HSE06-D3(BJ)//r2SCAN+rVV10 predicts that the reaction SiF4(g) → SiF3* + F* (dissociative adsorption) at neighbouring atoms of two dimers in one row (bare Si and bare Si) on 2×1-reconstructed Si(001), otherwise H-terminated (2.36 nm² simulation cell) (remark: r2SCAN+rVV10 missed its lab check on barriers) has a surface reaction barrier from the adsorbed reactant, E_act of 0.48 eV, a relative energy of the transition state (zero = separated reactants) of 0.19 eV, a ΔE‡_rev of 2.34 eV and an overall energy barrier (largest rise from any state to a later one) of 0.48 eV. rev-vdW-DF2//r2SCAN+rVV10 predicts that the reaction O-H* + SiMe3(NMe2) + NH3 → O-SiMe3* + HNMe2 + NH3 (first ligand exchange) on α-cristobalite SiO2(101) terminated by 4.9 non-geminal single silanol groups per nm² (1.63 nm² simulation cell) (remark: r2SCAN+rVV10 missed its lab check on barriers; the saddle covers only part of the step) has an activation energy (largest minimum-to-saddle rise) of 0.95 eV, a relative energy of the transition state (zero = separated reactants) of -0.60 eV and a barrier of the reverse reaction, largest rise from a local minimum to a saddle point of 1.49 eV. r2SCAN+rVV10 gives the reaction O-H* + BCl3 → O-BCl2* + HCl (first ligand exchange) on chlorinated α-Al2O3(0001) bearing 5.1 nm⁻² terminal Cl and 5.1 nm⁻² bridging OH (computational cell spanning 1.37 nm^2) (remark: this method missed its lab check on barriers) an E(TS) − E(adsorbed reactants) of 1.88 eV, a transition state energy E_TS referenced to the non-interacting reactants of 1.65 eV and an overall energy barrier including desorption (largest rise from any state to a subsequent one) of 1.88 eV. r2SCAN+rVV10 predicts that the etch step (*Ge)2GeI2 → the surface without it + GeI2(g) (GeI2 leaving; once the site has reacted with 1 HI) on dimerized Ge(100)-(2×1) with one terminal Ge-H bond per dimer atom (lateral cell size: 1.28 nm²) (remark: this method missed its lab check on barriers; the saddle may be that of another motion) has a forward barrier height ΔE‡ of 1.74 eV, a reverse barrier from the adsorbed products of 0.14 eV and an overall energy barrier (largest increase from any state to a subsequent one, including desorption) of 2.38 eV. RPBE//r2SCAN+rVV10 predicts that the etch step *NH + HCl(g) → Cl (on 2 W) + *NH-H (HCl splitting its H-Cl bond; once the site has reacted with 1 HCl) on bare tetragonal W2N(001), of the β-Mo2N type (in-plane supercell area: 1.46 nm2) (remark: not checked against measurements; a barrierless path may exist; a higher saddle may lie on the way; a lower path may exist; its electronic state is in doubt; the reference surface relaxed to a lower form; the saddle covers only a later part of the step; the surface is metastable, as it has a lower form) has an activation barrier from the start of the path of 1.54 eV and an apparent activation barrier relative to the separated reactants of -0.28 eV. ωB97M-V//r2SCAN+rVV10 predicts that the reaction H2S(g) → SH* + H* (dissociative adsorption; SH goes to the Ga atom and H to the As atom) at two bonded surface atoms (bare Ga and bare As) on clean (111)A surface of GaAs with 2×2 reconstruction (1.66 nm² simulation cell) (remark: r2SCAN+rVV10 missed its lab check on barriers) has a surface reaction barrier from the adsorbed reactant, E_act of 0.94 eV, a relative energy of the transition state (zero = separated reactants) of 0.52 eV and a ΔE‡_rev of 1.17 eV. HSE06-D3(BJ)//r2SCAN+rVV10 gives the reaction Ga(CH3)2* + H* → GaCH3* + CH4(g) (elimination from an adsorbed fragment; the group's CH3 leaves with the other site's H) at two bonded surface atoms (Ge-Ga(CH3)2 and Ge-H) on otherwise H-passivated Si(110) surface (computational cell spanning 1.25 nm^2) (remark: not checked against measurements) a barrier height ΔE‡ of 1.91 eV and a reverse barrier from the adsorbed products of 1.33 eV. HSE06-D3(BJ)//r2SCAN+rVV10 gives the reaction N-H* + B(OiPr)3 → N-B(OiPr)2* + iPrOH (first ligand exchange) on β-Si3N4(0001) functionalized with 6.0 NH2 and 6.0 NH per square nanometer (computational cell spanning 1.50 nm^2) (remark: r2SCAN+rVV10 missed its lab check on barriers; a higher saddle may lie on the way) an E(TS) − E(adsorbed reactants) of 1.46 eV, a transition state energy E_TS referenced to the non-interacting reactants of 0.64 eV, a reverse barrier from the adsorbed products of 1.23 eV and an overall energy barrier including desorption (largest rise from any state to a subsequent one) of 1.46 eV.